DFT results

CsMg5ZnAl5Te14 (P1) by r2SCAN, static, by perturbation theory → zero-frequency second-order non-linear optical coefficient d of the powder 17.16 pm/V, static SHG coefficient d for parallel polarizations in the optimal direction 25.64 pm/V
CsMg<sub>6</sub>Al<sub>5</sub>Te<sub>14</sub> (P1) by r2SCAN, static, by perturbation theory → zero-frequency second-order non-linear optical coefficient d of the powder 14.89 pm/V, static SHG coefficient d for parallel polarizations in the optimal direction 22.69 pm/V